Simulation summary

rev-vdW-DF2 gives Rh(MeCp)(chd) adsorbed on Rh(111) precovered with 5.7 NH per nm² (1.57 nm² cell, chd: 1,3-cyclohexadiene) (remark: this method missed its lab check on clean surfaces; it binds differently on the clean surface) a shift in adsorption energy vs. the clean surface (positive if weaker) of 0.51 eV.
r2SCAN+rVV10//rev-vdW-DF2 predicts that SiH<sub>2</sub>I<sub>2</sub> on Si-terminated TaSi<sub>2</sub>(10-12) with a preadsorbed CH<sub>3</sub> density of 7.9 × 10¹⁴ cm⁻² (supercell area of 1.53 nm²) (remark: the same calculation in rev-vdW-DF2 missed its lab check on clean surfaces; the surface itself rearranges; an adsorbed state may be short-lived; it may split as it lands; the layer has a lower arrangement that the search missed; it binds differently on the clean surface) has a shift in adsorption energy vs. the clean surface (positive if weaker) of 0.64 eV.
r2SCAN+rVV10//rev-vdW-DF2 predicts that H<sub>2</sub> on I-precovered Mo(321) (6.3 I/nm²) (supercell area of 1.11 nm²) (remark: the same calculation in rev-vdW-DF2 missed its lab check on clean surfaces; an adsorbed state may be short-lived; it may split as it lands; it binds differently on the clean surface) has a shift in adsorption energy vs. the clean surface (positive if weaker) of 0.53 eV.
r2SCAN+rVV10//rev-vdW-DF2 predicts that BH<sub>2</sub> adsorbed on Ir(211) precovered with 1.6 hfac per nm² (1.82 nm² cell, hfac: hexafluoroacetylacetonate) (remark: the same calculation in rev-vdW-DF2 missed its lab check on clean surfaces; an adsorbed state may be short-lived; the clean surface's cell may differ in width) has a shift in adsorption energy vs. the clean surface (positive if weaker) of 0.34 eV.
rev-vdW-DF2 predicts that Rh(CH<sub>2</sub>CHCH<sub>2</sub>)(CO)<sub>2</sub> on Al/Rh-terminated RhAl(110) at an initial Al adatom coverage of 15.8 × 10¹⁴ cm⁻² (supercell area of 1.01 nm²) (remark: this method missed its lab check on clean surfaces; the surface itself rearranges; it binds differently on the clean surface) has a shift in adsorption energy vs. the clean surface (positive if weaker) of 0.93 eV.
optB88-vdW//rev-vdW-DF2 gives Al(C2H5)3 adsorbed on Al-terminated γ-TiAl(110) precovered with 17.5 F per nm² (1.37 nm² cell) (remark: the same calculation in rev-vdW-DF2 missed its lab check on clean surfaces; the surface itself rearranges; an adsorbed state may be short-lived; it may split as it lands; the layer has a lower arrangement that the search missed; the search may have missed a lower arrangement of the layer; may include a further rebuilding of the surface; it binds differently on the clean surface) a shift in adsorption energy vs. the clean surface (positive if weaker) of -0.29 eV.
r2SCAN+rVV10//rev-vdW-DF2 gives Al(CH<sub>3</sub>)<sub>3</sub> on Al-terminated Al<sub>3</sub>Ta(110) with 7.2 Br atoms per nm² preadsorbed (supercell area of 1.4 nm²) (remark: the same calculation in rev-vdW-DF2 missed its lab check on clean surfaces; the surface itself rearranges; the layer rearranges into a lower form than its reference; an adsorbed state may be short-lived; the layer has a lower arrangement that the search missed; may include a further rebuilding of the surface; it binds differently on the clean surface) a shift in adsorption energy vs. the clean surface (positive if weaker) of 0.72 eV.
RPBE//rev-vdW-DF2 gives AlH(CH3)2 adsorbed on Al-terminated RuAl(100) precovered with 2.5 Me-amd per nm² (1.61 nm² cell, Me-amd: N,N'-dimethylacetamidinate) (remark: the same calculation in rev-vdW-DF2 missed its lab check on clean surfaces; the clean surface's cell may differ in width) a shift in adsorption energy vs. the clean surface (positive if weaker) of 1.10 eV.